{"formula": "wurtzite AlN", "sg": "P63mc", "case": "Li on Al's site next to Zn on Al's site, charge 0, spin 3/2, about Cs symmetry, nucleus: N with 2 Al at 1.86 Å, 1 Li at 1.96 Å and 1 Zn at 2.04 Å, 3.46 Å from the atom with the most spin", "xc": "r2SCAN on HSE06 geometries", "remark": "in a test radical the isotropic part was over 25% off the all-electron value", "isotropic ¹⁴N hfcc [MHz]": 12.4, "¹⁴N anisotropic hyperfine constant b (A∥ = a + 2b) [MHz]": 9.84}
{"formula": "h-BN", "sg": "P6_3/mmc", "case": "Si incorporated on the B sublattice complexed with the B vacancy, at the measured lattice, charge -1, spin 1/2, about C1 symmetry, nucleus: N with 2 B at 1.39 Å, 2.61 Å from the atom with the most spin", "xc": "PBEsol on HSE06 geometries", "isotropic ¹⁴N hfcc [MHz]": 71.5, "¹⁴N anisotropic hyperfine constant b (A∥ = a + 2b) [MHz]": 14.9, "e²Qq/h (¹⁴N) [MHz]": 0.91, "∫(ρ↑ − ρ↓) dV over the atom's Voronoi cell [electrons]": 0.316}